| crystal | space group | system | theory | remark | result |
|---|---|---|---|---|---|
| GdSn3 | Pm-3m | - | r2SCAN meta-GGA | not the ground state; doubtful | spin polarisation near the Fermi level -6.18 % |
| Fe$_6$In$_2$SnPb$_3$ | Imm2, no. 44 | at 6 GPa | DFT (PBEsol) | not the ground state | spin polarisation near the Fermi level -40.48 %; largest spin moment on one atom 1.842 μB |